Calculated properties

| compound | symmetry | system | method | remark | result |
|---|---|---|---|---|---|
| MnGaAlSe$_4$ | R3m, rhombohedral | freestanding sheet, layer number N = 1 | PBE+D3(BJ) | - | density of states within about 0.2 eV of the Fermi level 0.267 states/eV per atom; spin polarisation near the Fermi level 23.18 %; largest spin moment on one atom 3.961 μB |
| CoNiCu (010) surface | Imm2, orthorhombic | 5.4 Å thin film | GGA-PBE | doubtful | density of states within about 0.2 eV of the Fermi level 1.312 states/eV per atom |